First-principles data

- oxygen interstitial near the interface between orthorhombic Hf₀.₅Zr₀.₅O₂(100) and amorphous SiO₂, 1.6 Å into the orthorhombic Hf0.5Zr0.5O2 from interface 2, bonded to 2 Hf + 1 O + 1 Zr at charge +2, bonded to 1 Hf + 2 Zr at charge -2: HSE06 hybrid DFT (remark: one site in one model; shallow levels aren't counted; includes a wider rearrangement of the stack; the defect moves or rebonds away from this site; its depth differs with its charge) equilibrium defect charge state for EF at the orthorhombic Hf₀.₅Zr₀.₅O₂ VBM 2 e, most stable charge state for EF at the conduction band minimum of orthorhombic Hf₀.₅Zr₀.₅O₂ -2 e